With ωB97M-V//r2SCAN+rVV10, we obtain for Ti(NMe2)4 adsorbed on Si(100)-(2×1), with one OH and one H on each dimer, and every OH on the same side of the row (coverage 0.85 per nm², intact) (remark: not checked against measurements) an energy of adsorption, negative when adsorption is favorable of -0.94 eV.